* Cl–Si bond cleavage in adsorbed SiCl on Rh(111), leaving Cl* and Si*: harmonic transition-state theory on rev-vdW-DF2 (remark: this method missed its lab check on barriers) log10(k_f/s⁻¹) at 200 °C 4.8, log10(k_f/s⁻¹) at 300 °C 6.1, log10(k_f/s⁻¹) at 400 °C 7.1, 300 °C reverse rate constant per site at unit coverages, log10(k/s⁻¹) 7.0
* reaction Mo((CH3)3CN)2Cl2* → Mo((CH3)3CN)Cl2* + (CH3)3CN* on Mo(110): harmonic transition-state theory on rev-vdW-DF2 (remark: this method missed its lab check on barriers; the barrier may be far too high, as the path may not begin at the reactant's lowest pose; it probably has a faster way to split; further bonds break past the saddle) log10(k_f/s⁻¹) at 200 °C 7.1, log10(k_f/s⁻¹) at 300 °C 7.9, log10(k_f/s⁻¹) at 400 °C 8.4, log10 of the reactive sticking coefficient at 300 °C 0.0
* reaction Ru(dmbd)(CO)3* → Ru(CH3C(CH)C(CH2)CH3)(CO)3* + H* on Ru(0001) precovered with 7.5 O per nm², 1.59 nm² cell, dmbd: 2,3-dimethylbutadiene: harmonic transition-state theory on r2SCAN+rVV10//rev-vdW-DF2 (remark: the same calculation in rev-vdW-DF2 missed its lab check on clean surfaces' barriers; an adsorbed state may be short-lived; may be too fast, as any rise to the separated fragments isn't counted) log10(k_f/s⁻¹) at 200 °C 3.8, log10(k_f/s⁻¹) at 300 °C 5.6, log10(k_f/s⁻¹) at 400 °C 6.8
* the reaction CNH* → CN* + H* on Ru/Si-terminated CsCl-type RuSi(110): harmonic transition-state theory on rev-vdW-DF2 (remark: this method missed its lab check on barriers) log10(k_f/s⁻¹) at 200 °C 0.8, log10(k_f/s⁻¹) at 300 °C 2.8, log10(k_f/s⁻¹) at 400 °C 4.2, 300 °C reverse rate constant per site at unit coverages, log10(k/s⁻¹) 6.2
* the reaction MoOCl4* → MoCl4* + O* on Mo/N-terminated β-Mo2N(001): harmonic transition-state theory on r2SCAN+rVV10//rev-vdW-DF2 (remark: the same calculation in rev-vdW-DF2 missed its lab check on barriers; may include the slab's own magnetism; it probably has a faster way to split) log10(k_f/s⁻¹) at 200 °C -1.0, log10(k_f/s⁻¹) at 300 °C 1.5, log10(k_f/s⁻¹) at 400 °C 3.3, 300 °C reverse rate constant per site at unit coverages, log10(k/s⁻¹) -3.6, log10 of the reactive sticking coefficient at 300 °C 0.0
* reaction Ir(acac)(CO)2* → Ir(CH3C(O)CC(CH3)O)(CO)2* + H* on Ir(111) precovered with 2.5 acac per nm², 1.61 nm² cell, acac: acetylacetonate: harmonic transition-state theory on r2SCAN+rVV10//rev-vdW-DF2 (remark: the same calculation in rev-vdW-DF2 missed its lab check on clean surfaces' barriers; may be too fast, as any rise to the separated fragments isn't counted) log10(k_f/s⁻¹) at 200 °C 6.2, log10(k_f/s⁻¹) at 300 °C 7.2, log10(k_f/s⁻¹) at 400 °C 7.9, base-10 logarithm of the reaction probability per incident gas molecule at 300 °C, if not blocked by the layer 0.0
* scission of AlH3F* into AlH2F* and H* on γ-TiAl(110) terminated by Al: harmonic transition-state theory on rev-vdW-DF2 (remark: this method missed its lab check on barriers; a bond is so stretched that an adsorbate may be little more than its pieces) log10(k_f/s⁻¹) at 200 °C 11.0, log10(k_f/s⁻¹) at 300 °C 11.4, log10(k_f/s⁻¹) at 400 °C 11.7, 300 °C reverse rate constant per site at unit coverages, log10(k/s⁻¹) 9.8
* surface reaction RhF6* → RhF5* + F* on the Si-terminated MnP-type RhSi(011) surface (axes b < a < c): harmonic transition-state theory on optB88-vdW//rev-vdW-DF2 (remark: the same calculation in rev-vdW-DF2 missed its lab check on barriers; it probably has a faster way to split) log10(k_f/s⁻¹) at 200 °C 10.9, log10(k_f/s⁻¹) at 300 °C 11.3, log10(k_f/s⁻¹) at 400 °C 11.5, 300 °C reverse rate constant per site at unit coverages, log10(k/s⁻¹) -12.6, log10 of the reactive sticking coefficient at 300 °C 0.0
* decomposition of surface-bound CH3N(CH)CH2CN(CH3)CH3 to surface-bound CH3N(C)CH2CN(CH3)CH3 and hydrogen adatom on Ni(111): harmonic transition-state theory on rev-vdW-DF2 (remark: this method missed its lab check on barriers) log10(k_f/s⁻¹) at 200 °C 11.6, log10(k_f/s⁻¹) at 300 °C 12.0, log10(k_f/s⁻¹) at 400 °C 12.3, 300 °C reverse rate constant per site at unit coverages, log10(k/s⁻¹) 6.4
* decomposition of surface-bound Si3H8 to surface-bound SiH3SiH2 and SiH3 on silicon-terminated tetragonal MoSi2(112): harmonic transition-state theory on optB88-vdW//rev-vdW-DF2 (remark: the same calculation in rev-vdW-DF2 missed its lab check on barriers) log10(k_f/s⁻¹) at 200 °C 5.5, log10(k_f/s⁻¹) at 300 °C 6.6, log10(k_f/s⁻¹) at 400 °C 7.4, 300 °C reverse rate constant per site at unit coverages, log10(k/s⁻¹) -4.6, log10 of the reactive sticking coefficient at 300 °C -4.5
* reaction AlH3(N(CH3)3)* → AlH2(N(CH3)3)* + H* on Al-terminated RuAl(100) precovered with 14.9 Al per nm², 1.07 nm² cell: harmonic transition-state theory on optB88-vdW//rev-vdW-DF2 (remark: the same calculation in rev-vdW-DF2 missed its lab check on clean surfaces' barriers; a bond is so stretched that an adsorbate may be little more than its pieces; an adsorbed state may be short-lived; the layer is metastable; may be too fast, as any rise to the separated fragments isn't counted) log10(k_f/s⁻¹) at 200 °C 10.0, log10(k_f/s⁻¹) at 300 °C 10.3, log10(k_f/s⁻¹) at 400 °C 10.5
* SiCl2OCH(CH3)2* dissociation to CH3CH(CH3)O* + SiCl2* on Si-terminated TiSi2 (C54) (111): harmonic transition-state theory on r2SCAN+rVV10//rev-vdW-DF2 (remark: the same calculation in rev-vdW-DF2 missed its lab check on barriers) log10(k_f/s⁻¹) at 200 °C 5.8, log10(k_f/s⁻¹) at 300 °C 7.1, log10(k_f/s⁻¹) at 400 °C 8.0, 300 °C reverse rate constant per site at unit coverages, log10(k/s⁻¹) 10.4
* N(CH3)2 + O → CH3NCH2 + OH reaction with all species adsorbed on Cu(111): harmonic transition-state theory on r2SCAN+rVV10//rev-vdW-DF2 (remark: the same calculation in rev-vdW-DF2 missed its lab check on barriers) log10(k_f/s⁻¹) at 200 °C, per site at unit coverages 4.5, log10(k_f/s⁻¹) at 300 °C, per site at unit coverages 6.1, log10(k_f/s⁻¹) at 400 °C, per site at unit coverages 7.2, 300 °C reverse rate constant per site at unit coverages, log10(k/s⁻¹) 1.9
* the reaction NiCp(NO)* → Ni(Cp)* + NO* on Al/Ni-terminated NiAl(110): harmonic transition-state theory on r2SCAN+rVV10//rev-vdW-DF2 (remark: the same calculation in rev-vdW-DF2 missed its lab check on barriers) log10(k_f/s⁻¹) at 200 °C 6.7, log10(k_f/s⁻¹) at 300 °C 7.8, log10(k_f/s⁻¹) at 400 °C 8.6, 300 °C reverse rate constant per site at unit coverages, log10(k/s⁻¹) 7.5, log10 of the reactive sticking coefficient at 300 °C 0.0
* reaction Ta(HN(CH3)2)(N(CH3)2)2(NH2)* → Ta(N(CH3)2)2(NH2)* + HN(CH3)2* on N-terminated ε-TaN(10-11): harmonic transition-state theory on optB88-vdW//rev-vdW-DF2 (remark: the same calculation in rev-vdW-DF2 missed its lab check on barriers) log10(k_f/s⁻¹) at 200 °C 9.1, log10(k_f/s⁻¹) at 300 °C 9.8, log10(k_f/s⁻¹) at 400 °C 10.4, 300 °C reverse rate constant per site at unit coverages, log10(k/s⁻¹) -2.6
* surface reaction COOH_ads → CO_ads + OH_ads over Co(0001): harmonic transition-state theory on rev-vdW-DF2 (remark: this method missed its lab check on barriers; the saddle is mainly another motion than the bond's breaking) log10(k_f/s⁻¹) at 200 °C 9.4, log10(k_f/s⁻¹) at 300 °C 10.1, log10(k_f/s⁻¹) at 400 °C 10.5, 300 °C reverse rate constant per site at unit coverages, log10(k/s⁻¹) -0.1
* reaction Ni(iPr-amd)* + H* → Ni* + HiPr-amd* on Si-terminated NiSi2(111), HiPr-amd: N,N'-diisopropylacetamidine, iPr-amd: N,N'-diisopropylacetamidinate: harmonic transition-state theory on RPBE//rev-vdW-DF2 (remark: a much lower path may exist) log10(k_f/s⁻¹) at 200 °C, per site at unit coverages -4.7, log10(k_f/s⁻¹) at 300 °C, per site at unit coverages -1.6, log10(k_f/s⁻¹) at 400 °C, per site at unit coverages 0.6, 300 °C reverse rate constant per site at unit coverages, log10(k/s⁻¹) 4.2
* the reaction CH3CH2CHC* → CH3CHCHC* + H* on Al-terminated Al3Ti(110): harmonic transition-state theory on RPBE//rev-vdW-DF2 log10(k_f/s⁻¹) at 200 °C 2.3, log10(k_f/s⁻¹) at 300 °C 4.3, log10(k_f/s⁻¹) at 400 °C 5.7, 300 °C reverse rate constant per site at unit coverages, log10(k/s⁻¹) 7.7
* hydrogen loss from adsorbed CH2OH (CH2OH* → HCHO* + H*) on the Ni/Si-terminated NiSi(010) slab with bulk axes b < a < c: harmonic transition-state theory on RPBE//rev-vdW-DF2 log10(k_f/s⁻¹) at 200 °C 10.4, log10(k_f/s⁻¹) at 300 °C 10.8, log10(k_f/s⁻¹) at 400 °C 11.2, 300 °C reverse rate constant per site at unit coverages, log10(k/s⁻¹) 2.4
* the reaction Al(C2H5)2* → Al(C2H5)* + C2H5* on Al/Sc-terminated Al3Sc(111): harmonic transition-state theory on RPBE//rev-vdW-DF2 log10(k_f/s⁻¹) at 200 °C 2.4, log10(k_f/s⁻¹) at 300 °C 4.1, log10(k_f/s⁻¹) at 400 °C 5.2, 300 °C reverse rate constant per site at unit coverages, log10(k/s⁻¹) 5.1
* dissociation of adsorbed IrI3 into adsorbed IrI2 and an adsorbed I atom on Si-terminated IrSi(011) (axes b < a < c): harmonic transition-state theory on rev-vdW-DF2 (remark: this method missed its lab check on barriers) log10(k_f/s⁻¹) at 200 °C 8.2, log10(k_f/s⁻¹) at 300 °C 8.9, log10(k_f/s⁻¹) at 400 °C 9.4, 300 °C reverse rate constant per site at unit coverages, log10(k/s⁻¹) 5.0